Calculated properties

TiAl3, film with its surfaces parallel to the (111) planes, thickness t ≈ 11 Å; BEEF-vdW; DOS within ~0.2 eV of EF 0.381 states/eV per atom
half-Heusler ScNiBi, (110) facet, 4.4-Å-thick slab; HSE06; ionization energy 4.0 eV